Calculated properties

Crystal & Symmetry & Method & Rigidity modulus [GPa] & E-modulus [GPa] \\
\hline
tetragonal Zr$_4$Ba$_4$RbN$_8$F & P4/nmm, No. 129 & DFT-r2SCAN & 34 & 90 \\